Compound & Symmetry & System & Functional & Remark & Result \\
\hline
WS$_{2}$ & - & S PKA, 2H, bonded to 3 W, 150 atoms at 0 K, r2SCAN+rVV10 lattice, kick [-0.11 -0.89 1 -0.55], 104° off bond, 1.1 Å impact parameter with the S atom 4.7 Å ahead, one run after a 15.7 eV kick & RPBE on r2SCAN geometries & not checked against measurements & E$_{stored}$ (relaxed defect configuration) 6.94 eV \\
GaP & F$\bar{4}$3m & P PKA, primary knock-on atom with 4 bonds to gallium, 0 K simulation cell of 144 atoms, launched roughly 3° off [$\bar{1}$$\bar{1}$$\bar{1}$] and 3° from head-on toward a bonded neighbor, launch line passing 0.1 Å from the gallium atom 2.4 Å ahead & r2SCAN molecular dynamics & not checked against measurements & E$_{stored}$ (relaxed defects, E$_{PKA}$ = 14.3 eV) 6.43 eV \\
GaInAs$_{2}$ & - & As PKA, CuAu-ordered zinc-blende lattice, recoiling atom coordinated by 2 Ga and 2 In, 144-atom supercell at 0 K, launched along [1 -0.47 -0.69] (56° from the nearest bonded neighbour), 1.2 Å impact parameter on the In atom 4.8 Å ahead, one trajectory, recoil energy 13.1 eV & PBEsol on r2SCAN geometries & not checked against measurements & E$_{stored}$ (relaxed defect configuration) 5.21 eV \\
BN & - & N PKA, hexagonal BN structure, bonded to 3 B, 192-atom cell at 0 K, at r2SCAN+rVV10's lattice, kicked about 3° off [11-20], 33° from pointing at a bonded neighbour, on a line that passes 0.1 Å from the N atom 2.5 Å ahead, one trajectory after a recoil of 32.6 eV & HSE06 on r2SCAN geometries & not checked against measurements & E$_{stored}$ (relaxed defect configuration) 10.32 eV \\
AlN & P6$_{3}$mc & Al PKA, one trajectory in a 192-atom wurtzite supercell at 0 K, primary knock-on atom bound to 4 N and given 106 eV of kinetic energy, impulse approx. 3° from [000$\bar{1}$] and 69° from aiming at a bonded neighbour, launch line offset 0.2 Å from the N atom 3.1 Å ahead & RPBE on r2SCAN geometries & not checked against measurements & E$_{stored}$ (relaxed defect configuration) 11.70 eV \\
WSe2 & - & recoiling W atom, 2H polytype, bonded to 6 Se, 150-atom cell at 0 K, at r2SCAN+rVV10's lattice, kicked along [-0.32 1 -0.68 -0.47], 16° from pointing at a bonded neighbour, on a line that passes 0.7 Å from the Se atom 2.4 Å ahead, one trajectory after a recoil of 29.7 eV & HSE06 on r2SCAN geometries & not checked against measurements & E$_{stored}$ (relaxed defect configuration) 9.14 eV \\
Sb$_{2}$Te$_{3}$ & - & Te PKA, tetradymite-type (R-3m), 3-fold Sb coordination of the PKA, 140 atoms, 0 K, r2SCAN+rVV10 lattice constants, PKA launched ~3° from the reversed direction of one bond, 86° from the nearest PKA→neighbour bond vector, polar angle 122° from c, passing 1.2 Å from the Te atom 3.7 Å along its path, one run with E$_{PKA}$ = 11.9 eV & HSE06 on r2SCAN geometries & not checked against measurements & E$_{stored}$ (relaxed defect configuration) 2.81 eV \\